Calculated properties

[r²SCAN+rVV10//rev-vdW-DF2] reaction Ru(C6H6)(chd)* → Ru(C6H6)* + chd* on Ru(0001) precovered with 3.8 NH per nm², 1.59 nm² cell, chd: 1,3-cyclohexadiene (remark: the same calculation in rev-vdW-DF2 missed its lab check on clean surfaces' barriers; only an estimate, as no saddle converged): Ea from the adsorbed reactant = 4.18 eV, transition-state energy relative to the gas-phase reactant = 2.69 eV
[RPBE//rev-vdW-DF2] reaction RuCp2* → Ru(Cp)* + (Cp)* on Al-terminated RuAl(100) precovered with 2.5 (Cp) per nm², 1.61 nm² cell (remark: only an estimate, as no saddle converged; the reactant is unbound in this method, so this means little): Ea from the adsorbed reactant = 3.54 eV
[rev-vdW-DF2] NHN* → N2* + H* on Rh(100) (remark: this method missed its lab check): Ea from the adsorbed reactant = 0.83 eV
[RPBE//rev-vdW-DF2] reaction NH3* → NH2* + H* on Mo(110) with 1.1 toluene per nm² preadsorbed, 1.75 nm² cell: Ea from the adsorbed reactant = 0.81 eV, reverse activation energy relative to the separately adsorbed products = 1.59 eV
[rev-vdW-DF2] CCHCHCO(ads) → CHCHC(ads) + CO(ads) on Ir(100) (remark: this method missed its lab check): Ea from the adsorbed reactant = 0.79 eV
[rev-vdW-DF2] reaction Co(tmeda)Cl2* → Co(CH3N(CH2)CH2CH2N(CH3)CH3)Cl2* + H* on Si-terminated CoSi2(111) precovered with 6.1 Co per nm², 1.49 nm² cell, tmeda: tetramethylethylenediamine (remark: this method missed its lab check on clean surfaces' barriers; an adsorbed state may be short-lived; the barrier may be too high, as the path starts above the reactants' lowest state): Ea from the adsorbed reactant = 0.86 eV